Computed values

formula & symmetry & functional & energy of mixing from Zr and Ti in the P63/mmc structure [meV/atom] \\
\hline
ZrTi & C2/m & MACE-MPA-0 (machine-learned potential) & 50.34 \\